Nd₄Re₂O₁₁ in P4₂/n, No. 86
functional: DFT (r2SCAN)
mh* (ab plane): 12 mₑ
hole mass parallel to the c-axis: 20 mₑ

Cu₂Cr₃TaS₈ in Pmna, No. 53
functional: DFT (r2SCAN)
barycentre of the filled part of the S 3p band referenced to the valence band edge Ev: -3.84 eV

Sr₂AgAu₃Bi₄ in P4̄m2, No. 115
functional: r²SCAN+rVV10
CIELAB lightness L*: 76
CIELAB a*: 1
b* coordinate in CIELAB colour space: 1
CIELAB chroma: 2

C15H15Br2NO4 in P-1
functional: r²SCAN+rVV10
main component Vzz of the EFG tensor at N: -6.52 ×10²¹ V/m²
N quadrupolar asymmetry parameter ηQ: 0.10
unsigned quadrupole coupling constant (QCC) of N: 3.22 MHz
position of the highest-frequency peak in the nitrogen NQR spectrum: 2.50 MHz